Calculations on the reaction Ni(PEt3)2* + 2 Cl* → Ni vacancy + NiCl2(PEt3)2(g) at a top Ni atom (originally bonded to 5 Cl) on NiCl2(10-14) (1.44 nm² cell) with RPBE//r2SCAN+rVV10 (remark: not checked against measurements; another spin state is close in energy) yield a desorption energy of the volatile etch product of -0.40 eV.
With RPBE//r2SCAN+rVV10, we obtain for the reaction InI* + 2 F* → In vacancy + InF2I(g) at a top In atom (originally bonded to 6 F) on (01-12) surface of InF3 (1.17 nm² surface cell) (remark: not checked against measurements) a desorption energy of the volatile etch product of 2.79 eV.
Calculations on the reaction Zr(CH3)3* + F* → ZrF(CH3)3(g) at the added Zr atom (originally bonded to 6 F) on β-ZrF4(100) bearing one additional ZrF4 unit (1.54 nm² surface cell) with ωB97M-V//r2SCAN+rVV10 (remark: not checked against measurements) yield a desorption energy of the volatile etch product of 1.72 eV.
Calculations on the reaction InCl3(NMe3)* + 3 H* (on O) → In vacancy holding 3 H + InCl3(NMe3)(g) at a top In atom (originally bonded to 5 O) on clean (111) surface of bixbyite In2O3 (1.78 nm² surface cell) with HSE06-D3(BJ)//r2SCAN+rVV10 (remark: not checked against measurements; a state may be metastable; the last uptake includes an O atom's return to its site) yield a desorption energy of the volatile etch product of 2.65 eV.
Calculations on the reaction Cu(acac)2* → Cu(acac)2(g) at the added Cu atom (originally bonded to 3 Cu) on Cu(111) with an adatom (1.37 nm² cell) with rev-vdW-DF2//r2SCAN+rVV10 (remark: not checked against measurements; crowded by its periodic images) yield a desorption energy of the volatile etch product of 1.46 eV.
With HSE06-D3(BJ)//r2SCAN+rVV10, we obtain for the reaction Al(Me2amd)2* + F* → Al vacancy + AlF(Me2amd)2(g) (Me2amd = N,N'-dimethylacetamidinate) at a top Al atom (originally bonded to 5 F) on amorphous AlF3 (1.39 nm² cell) (remark: not checked against measurements; one site of one small amorphous model) a desorption energy of the volatile etch product of 4.21 eV.
Calculations on the reaction Hf(Me2amd)2* + 2 Cl* → Hf vacancy + HfCl2(Me2amd)2(g) (Me2amd = N,N'-dimethylacetamidinate) at a top Hf atom (originally bonded to 4 O and 3 Cl) on chlorinated monoclinic HfO2(-111), with 9.2 Cl per nm² (1.31 nm² cell) with r2SCAN+rVV10 (remark: not checked against measurements; includes the strain of a crowded layer; may include a rearrangement of the surface) yield a desorption energy of the volatile etch product of 2.09 eV.
Calculations on the reaction Zn(N2H4)2* + 2 Cl* → Zn vacancy + ZnCl2(N2H4)2(g) at a top Zn atom (originally bonded to 4 Cl) on δ-ZnCl2(100) (1.82 nm² cell) with rev-vdW-DF2//r2SCAN+rVV10 (remark: not checked against measurements) yield a desorption energy of the volatile etch product of 2.52 eV.
Calculations on the reaction Hf(SCH3)2* + 2 F* → Hf vacancy + HfF2(SCH3)2(g) at a top Hf atom (originally bonded to 6 F) on HfF4(100) (1.52 nm² cell) with HSE06-D3(BJ)//r2SCAN+rVV10 (remark: not checked against measurements; a state may be metastable) yield a desorption energy of the volatile etch product of 3.83 eV.
With r2SCAN+rVV10, we obtain for the reaction ZnBr2* → Zn vacancy + ZnBr2(g) at a top Zn atom (originally bonded to 5 F) on (110) surface of ZnF2 (1.65 nm² surface cell) (remark: not checked against measurements) a desorption energy of the volatile etch product of 3.15 eV.
With ωB97M-V//r2SCAN+rVV10, we obtain for the reaction Zn(dmae)2* → Zn vacancy + Zn(dmae)2(g) (dmae = 2-dimethylaminoethoxide) at a top Zn atom (originally bonded to 4 F and 1 O) on surface-fluorinated wurtzite ZnO(10-10), θ(F) = 11.9 nm⁻² (1.34 nm² surface cell) (remark: not checked against measurements; the surface is metastable, as it has a lower form) a desorption energy of the volatile etch product of 3.68 eV.
Calculations on the reaction Sc(acac)* + 2 F* → Sc vacancy + ScF2(acac)(g) at a top Sc atom (originally bonded to 5 F) on five-coordinate site of ScF3(100) (1.62 nm² surface cell) with ωB97M-V//r2SCAN+rVV10 (remark: not checked against measurements; the vacancy's form may be peculiar to r2SCAN+rVV10) yield a desorption energy of the volatile etch product of 5.48 eV.
Calculations on the reaction Zr(CO)* + 4 F* → Zr vacancy + ZrF4(CO)(g) at a top Zr atom (originally bonded to already come out onto the surface, 6.4 Å from its site, and has 6 F) on m-ZrO2(-111) fluorinated to 18.0 F per nm² (restructured surface, 1.33 nm² supercell) with HSE06-D3(BJ)//r2SCAN+rVV10 (remark: not checked against measurements; a state may be metastable; the surface has many rebuilt forms, and lower ones may exist; the surface is metastable, as it has a lower form) yield a desorption energy of the volatile etch product of 2.67 eV.
With rev-vdW-DF2//r2SCAN+rVV10, we obtain for the reaction Ga(CH3COO)3* → Ga vacancy + Ga(CH3COO)3(g) at a top Ga atom (originally bonded to 3 F and 2 O) on fluorinated (010)-oriented beta-phase Ga2O3, fluorine areal density 11.6×10¹⁴ cm⁻² (1.37 nm² surface cell) (remark: not checked against measurements; a state may be metastable; the surface is metastable, as it has a lower form) a desorption energy of the volatile etch product of 4.52 eV.
With RPBE//r2SCAN+rVV10, we obtain for the reaction Pd(NH3)2* + 2 Cl* → Pd vacancy + PdCl2(NH3)2(g) at a top Pd atom (originally bonded to 4 Cl) on α-PdCl2, (110) surface (1.55 nm² surface cell) (remark: not checked against measurements) a desorption energy of the volatile etch product of 1.25 eV.
With HSE06-D3(BJ)//r2SCAN+rVV10, we obtain for the reaction Zr(NH3)* + 4 F* → Zr vacancy + ZrF4(NH3)(g) at a top Zr atom (originally bonded to 6 F) on (100) surface of β-ZrF4 (1.54 nm² surface cell) (remark: not checked against measurements) a desorption energy of the volatile etch product of 3.62 eV.
Calculations on the reaction Ni(HCOO)2* + 2 H* (on O) → Ni vacancy holding 2 H + Ni(HCOO)2(g) at a top Ni atom (originally bonded to 5 O) on bare NiO(100) (1.38 nm² cell) with ωB97M-V//r2SCAN+rVV10 (remark: not checked against measurements; another spin state is close in energy) yield a desorption energy of the volatile etch product of 3.21 eV.
With r2SCAN+rVV10, we obtain for the reaction Co(acac)* + Cl* → CoCl(acac)(g) at the added Co atom (originally bonded to 4 Cl) on CoCl2(10-14) with one added CoCl2 unit (1.49 nm² cell) (remark: not checked against measurements) a desorption energy of the volatile etch product of 1.80 eV.
With HSE06-D3(BJ)//r2SCAN+rVV10, we obtain for the reaction Cu(CO)* + I* → Cu vacancy + CuI(CO)(g) at a top Cu atom (originally bonded to 3 I) on (110) surface of CuI (1.52 nm² surface cell) (remark: not checked against measurements; includes a rearrangement of the surface; the vacancy's form may be peculiar to r2SCAN+rVV10) a desorption energy of the volatile etch product of 3.50 eV.
Calculations on the reaction Mg(NMe2)* + Cl* → Mg vacancy + MgCl(NMe2)(g) at a top Mg atom (originally bonded to 5 Cl) on (10-14) surface of MgCl2 (1.56 nm² surface cell) with r2SCAN+rVV10 (remark: not checked against measurements) yield a desorption energy of the volatile etch product of 3.88 eV.
Calculations on the reaction Ag(SMe2)* + Cl* → Ag vacancy + AgCl(SMe2)(g) at a top Ag atom (originally bonded to 4 Cl) on (100) surface of AgCl (1.81 nm² surface cell) with HSE06-D3(BJ)//r2SCAN+rVV10 (remark: not checked against measurements; the whole slab distorted, so it may not be the real surface) yield a desorption energy of the volatile etch product of 2.49 eV.
With r2SCAN+rVV10, we obtain for the reaction Al(HCOO)3* → Al vacancy + Al(HCOO)3(g) at a top Al atom (originally bonded to 4 F and 2 O) on AlOF (amorphous) (restructured surface, 1.39 nm² supercell) (remark: not checked against measurements; a state may be metastable; one site of one small amorphous model) a desorption energy of the volatile etch product of 5.45 eV.
With ωB97M-V//r2SCAN+rVV10, we obtain for the reaction Sr(OCH3)* + F* → Sr vacancy + SrF(OCH3)(g) at a top Sr atom (originally bonded to 7 F) on (111) surface of SrF2 (1.29 nm² surface cell) (remark: not checked against measurements) a desorption energy of the volatile etch product of 6.70 eV.
Calculations on the reaction ZrH3* + F* → Zr vacancy + ZrH3F(g) at a top Zr atom (originally bonded to already come out onto the surface, 6.4 Å from its site, and has 6 F) on m-ZrO2(-111) fluorinated to 18.0 F per nm² (restructured surface, 1.33 nm² supercell) with r2SCAN+rVV10 (remark: not checked against measurements; includes a rearrangement of the surface; the surface has many rebuilt forms, and lower ones may exist; the surface is metastable, as it has a lower form) yield a desorption energy of the volatile etch product of 3.87 eV.